First-principles data

HSE06, on r2SCAN+rVV10's cells gives trigonal Tl6SnI10 (P-31c) a slope of the HSE06 band gap with the logarithm of the volume of 4.13 eV and a HSE06 gap's slope with pressure of -211.2 meV per GPa.